{"compound": "CaSnZr2O6", "space_group": "P4/mmm", "method": "DFT (PBE)", "calculated density [g/cm3]": 5.063, "average nearest-neighbour interatomic distance [Å]": 2.239, "cell parameter a [Å]": 4.152, "unit-cell parameter c [Å]": 8.317, "average Ca-site bond length (12 nearest neighbors) [Å]": 2.898}